Calculated properties

crystal	symmetry	system	method	remark	result
SiF adlayer on the W(110) surface	-	periodic surface cell of 1.14 square nanometres	RPBE//rev-vdW-DF2	a forced packing, past saturation	adlayer energy of formation normalized per adsorbate, 14.1 adsorbates per nm², reference gases HF, SiH4 and H2 -1.35 eV
orthorhombic Rh2Si	Pnma	native Rh interstitial (Rh(i))	RPBE + transition-state theory with r2SCAN vibrations	the same calculation in r2SCAN missed its lab check on diffusion in compounds	log10 of the defect diffusion coefficient along the b axis in cm²/s at 300 °C -5.3
*AlI → *Al + *I on the mixed Al/Ir-terminated IrAl(110) surface	-	-	harmonic transition-state theory on optB88-vdW//rev-vdW-DF2	the same calculation in rev-vdW-DF2 missed its lab check on barriers	log10 of the forward rate constant in s⁻¹ at 200 °C 5.9; log10 of the forward rate constant in s⁻¹ at 300 °C 7.0; log10 of the forward rate constant in s⁻¹ at 400 °C 7.8; log10 of the reverse rate constant in s⁻¹ at 300 °C, per site at unit coverages 9.8; log10 of the reactive sticking coefficient at 300 °C 0.0
vacant O site in amorphous InGaZnO4 (3 K/ps quench)	-	168-atom cell, configuration 1, Fermi energy at the conduction band edge, ½O2 reference	DFT-HSE06	a learned potential made the glass; not checked against measurements; corrected for the glass's own relaxation	formation energy at the most stable site in charge state +2 2.18 eV
Ir self-diffusion along the coincidence interface of Ir(111) with N-terminated wurtzite AlN(000-1)	-	matched at 4:3 surface cells, rotated by 30°, AlN strained by 1% and 1%	DFT-r2SCAN	this method missed its lab check; an idealized interface	sum of migration energy along [-101] and any defect formation energy 2.93 eV; sum of migration energy along [1-21] and any defect formation energy 2.93 eV; activation energy in the easiest direction minus the bulk value -1.39 eV
gaseous WO(NMe2)	-	name: (dimethylamido)oxotungsten	ωB97M-V//ωB97X-D3(BJ)	the doublet is spin-contaminated, so the true gap may differ much	relative electronic energy of the doublet state (quartet = 0) 0.19 eV
bare monoclinic HfO2(001)	-	ordered monolayer of the phosphonic acid C18H39O3P (R-PO(OH)2 → RPO3H* + H*, R = octadecyl, H* on a surface anion), 2.53 molecules per nm², 2 per cell	rev-vdW-DF2	not checked against measurements; protons moved, so the layer isn't quite the equation's product; includes a rearrangement of the surface	grafting energy per molecule from the vapour onto the ungrafted surface (favourable when negative) -5.07 eV; area-normalised energy of reaction between the uncoated substrate and the vapour (negative when exothermic) -12.8 eV/nm²
free-standing (101) slab of tetragonal (P42/nmc) ZrO2 with 6 cation layers	-	indexed on a 3.6 × 3.6 × 5.2 Å cell, bare, doped with 1 Si for Zr per 45 Å² cell, dopants in the second cation layer	LDA on r2SCAN+rVV10 geometries	the same calculation in r2SCAN+rVV10 missed its lab check	energy of segregation from the middle of the slab (negative if exothermic) -0.090 eV per Si